Within LDA, LuCoTeSe (112̄0) in P3m1 (t_film = 7.5 Å) is found to have a mean distance to the nearest neighbour of 2.454 Å, a distance between the film's outermost nuclei of 5.987 Å and a shortest distance between two atoms of 2.261 Å.
A freestanding sheet of Bi₂OS₂ in P4/nmm (thickness of 2 layers) was studied in PBE+D3(BJ), where its mean distance to the nearest neighbour equals 2.504 Å, its height between the outermost atoms equals 24.85 Å and its mean spacing of the layers equals 13.86 Å.
PbGe₅ (110) in C2/m (t_film = 8.0 Å) was studied in GGA-PBE, where its mean distance to the nearest neighbour equals 2.585 Å, its distance between the film's outermost nuclei equals 7.243 Å and its shortest distance between two atoms equals 2.503 Å.
The (11-20) surface of NaAlSSe in R3m (16.2 Å film) was studied in LDA, where its mean distance to the nearest neighbour equals 2.473 Å, its distance between the film's outermost nuclei equals 15.06 Å and its shortest distance between two atoms equals 2.248 Å.